First-principles data

Compound  Symmetry  Theory  Remark  Formation energy [eV per atom]
trigonal barium calcium selenide (Ba2CaSe3)  P-3m1, trigonal  DFT (LDA)  doubtful: it includes the strain energy of another functional's geometry  -2.03
trigonal ZrW3Se7Te  P3m1, trigonal  HSE06+D3(BJ)  -  -0.69
tetragonal lanthanum orthoniobate  P4/nbm, tetragonal  DFT-HSE06  -  -3.25
cubic vanadium tungsten silicide (V6WSi)  Pm-3, cubic  DFT-HSE06  -  -0.26
monoclinic strontium calcium zirconium nitride (Sr2CaZr3N6)  C2/m, monoclinic  DFT-PBEsol  -  -1.52
tetragonal intermetallic TaRh2Al  P4/mmm, tetragonal  MS2  doubtful: it includes the strain energy of another functional's geometry  -0.83
tetragonal potassium zinc aluminum oxide (KZn2AlO4)  I-42m, tetragonal  RPA@r2SCAN  -  -2.17
rhombohedral Hg2Zn5S4Se3  R3m, rhombohedral  DFT-PBEsol  -  -0.56
tetragonal Cs2CaH2F2  I4/mmm, tetragonal  DFT-r2SCAN  -  -1.99
monoclinic intermetallic Sc3Co6ZnIn2  C2/m, monoclinic  PET-OMat-S (machine-learned potential)  -  -0.19
tetragonal copper cadmium gallium oxide (CuCd2GaO4)  I-42m, tetragonal  DFT-r2SCAN  -  -1.26
monoclinic ordered Ba0.125Sr0.875Si2  Pm, monoclinic  PET-OMat-S (machine-learned potential)  -  -0.31